Calculated properties

21H-SiC, +3% (0001) biaxial strain, out-of-plane dimension fixed by GGA-PBEsol -> static dielectric constant κ 10.9 [measured: unstrained SiC (4H, P63mc): static permittivity = 10 (300 K)]
ordered In0.5Ga0.5S0.75Se0.25 [R3m, rhombohedral] by rev-vdW-DF2 -> electron effective mass m* 0.13 m_e